First-principles data

Q: What does r2SCAN+D3(BJ) give for CAl4Cl6O in No. 160 (1 GPa)?
A: The mean atomic volume is 24.5 Å³/atom.

Task: estimate the LDA result for Sr2ZnF6 in No. 139.
Answer: mean atomic volume 12.5 Å³/atom

Q: What does PBEsol+DMFT give for FeCo2Pt in No. 123?
A: The largest paramagnetic-state d-shell local moment at long times is 2.283 μ_B and the instantaneous d-shell moment (maximum over sites) is 2.628 μ_B.

Task: estimate the PBEsol+DMFT result for YCrPd6 in No. 123 (remark: not the ground state).
Answer: calculated band gap 0.00 eV

Task: estimate the r²SCAN result for KLaHf2O6 in No. 123 (remark: doubtful).
Answer: average electron effective mass 0.62 m0

Task: estimate the r²SCAN result for CeRhIn in No. 189 (+0.75% biaxial strain parallel to (0001)).
Answer: density of states N(E) averaged over approximately EF ± 0.2 eV 1.295 states/eV per atom, E(ε) − E(0) 0.594 meV atom⁻¹ and direction-averaged in-plane stress σip (positive for tension) 0.835 GPa

Task: estimate the r²SCAN result for MnFe3Co in No. 107 (remark: doubtful: the run may have ended in a false, metastable or unconverged electronic or spin state).
Answer: total magnetic moment per atom 2.11 μ_B/atom

Task: estimate the SCAN result for Mn2Co3Sn in P-3m1.
Answer: density of states N(E) averaged over approximately EF ± 0.2 eV 0.490 states/eV per atom, degree of spin polarisation around EF 26.03 % and largest local magnetic moment (spin contribution) 3.280 μ_B

Task: estimate the PBEsol+DMFT result for Cd4Cu2S5O in No. 12 (7.5 GPa).
Answer: calculated band gap 0.00 eV

Q: What does HSE give for CdHg3Zn4Se8 in No. 156 (+0.8% biaxial strain parallel to (10-10))?
A: The mean atomic volume is 26.4 Å³/atom.

Q: What does GGA-PBEsol give for Sc5Bi in No. 65 (remark: without LO-TO splitting)?
A: The top zone-centre optical mode is 216 cm^-1.

Task: estimate the GGA-PBEsol result for Rh7Ge in No. 25 (lattice fixed to that of Co7Ge).
Answer: density of states N(E) averaged over approximately EF ± 0.2 eV 0.844 states/eV per atom

Task: estimate the r2SCAN+D3(BJ) result for C7H7NO3S in P-1 (remark: doubtful).
Answer: hole effective mass (harmonic mean over directions) 3.909 m0

Task: estimate the HSE result for TaTiSn2Se8 in No. 12.
Answer: density of states N(E) averaged over approximately EF ± 0.4 eV 0.244 states/eV per atom

Task: estimate the mTASK result for double perovskite Cs2NaScCl6 (remark: doubtful).
Answer: average electron effective mass 4.10 m0

Q: What does r²SCAN give for PbTe in No. 194 (initialized in the NiAs-type phase)?
A: The unit-cell edge length a is 4.545 angstrom, the unit-cell edge length c is 7.929 angstrom, the ρ is 7.840 g/cm³, the average nearest-neighbour interatomic distance is 3.288 angstrom and the minimum Pb–neighbor distance d_min is 3.288 angstrom.
In experiments on PbTe (Fm-3m), the density is 8.16 g/cm³ (300 K).

Task: estimate the GGA-PBEsol result for La2VNiO6 in R-3 (-1% biaxial strain in the (0001) plane) (remark: not the ground state).
Answer: density of states N(E) averaged over approximately EF ± 0.2 eV 0.598 states/eV per atom, degree of spin polarisation around EF 49.08 %, largest local magnetic moment (spin contribution) 1.364 μ_B, E(ε) − E(0) 2.416 meV atom⁻¹ and direction-averaged in-plane stress σip (positive for tension) -2.970 GPa

Task: estimate the r²SCAN result for Cs3Tl2GaO6 in No. 12.
Answer: mean atomic volume 17.1 Å³/atom

Q: What does GGA-PBEsol give for Ba8LaYSe10 in No. 75?
A: The density of states N(E) averaged over approximately EF ± 0.4 eV is 0.286 states/eV per atom.

Q: What does r²SCAN give for Mn2Co3Au3 in No. 47 (lattice fixed to that of Mn2Pd3Au3)?
A: The total magnetic moment per atom is 1.73 μ_B/atom.

Q: What does PET-OMAD-S (machine-learned potential) give for V7Ir in No. 229?
A: The ΔHf is -0.27 eV/atom.

Task: estimate the r²SCAN result for KInAs in No. 12 (lattice fixed to that of RbInAs).
Answer: average electron effective mass 0.19 m0

Q: What does TM give for Hg3S2Se in No. 186 (2 GPa)?
A: The calculated band gap is 0.00 eV.

Q: What does GGA-PBEsol give for HgCd2S2Se in I4mm?
A: The mean atomic volume is 20.9 Å³/atom.

Q: What does PBEsol+DMFT give for MgPd5Ga2 in No. 139?
A: The largest paramagnetic-state d-shell local moment at long times is 0.013 μ_B, the instantaneous d-shell moment (maximum over sites) is 0.649 μ_B and the quasi-particle mass in units of the bare band mass is 1.012.

Task: estimate the GGA-PBEsol result for La3Sb2Te in No. 164 (remark: without LO-TO splitting).
Answer: top zone-centre optical mode 148 cm^-1

Task: estimate the HSE06+D3(BJ) result for C6H6BrN in No. 11 (3 GPa).
Answer: calculated band gap 4.61 eV

Q: What does r²SCAN give for SrGaB2O6 in No. 148?
A: The density of states N(E) averaged over approximately EF ± 0.2 eV is 0.718 states/eV per atom.

Task: estimate the rMS-RPBEl result for RhSnTe in No. 14.
Answer: calculated band gap 0.20 eV

Q: What does r2SCAN+SOC give for TaPd6Zn in P4/mmm (at 6 GPa)?
A: The mean atomic volume is 14.5 Å³/atom.

Task: estimate the GAM result for Ca8Co in No. 225 (uniaxially strained by +1.5% along [110]).
Answer: E(ε) − E(0) 0.618 meV atom⁻¹ and σ (uniaxial, tension positive) 0.406 GPa

Q: What does SCAN give for NaPbRhH6 in No. 216?
A: The mean atomic volume is 11.1 Å³/atom.